First-principles data

Q: What does r2SCAN molecular dynamics give for the recoil ejection of TiO4 from the surface of initially bare TiN(100), then modified (added O: 8.4 per nm²) (kick along the outward normal to the group TiO4 as a whole with ligands that it shared with its neighbours, which has 1 Ti-N and 4 O-Ti bonds to the surface and whose Ti lies 0.25 Å below the highest atom, 0.71 nm² cell at 0 K, one trajectory after a recoil of 29.64 eV)?
A: The force pulling the TiO4 back (at 7.59 fs) is 15.82 eV/Å, the force pulling the TiO4 back (at 16.56 fs) is 12.25 eV/Å, the force pulling the TiO4 back (at 26.88 fs) is 10.23 eV/Å, the force pulling the TiO4 back (at 39.61 fs) is 8.17 eV/Å, the force pulling the TiO4 back (at 58.99 fs) is 2.89 eV/Å and the force pulling the TiO4 back (at 81.07 fs) is 3.66 eV/Å.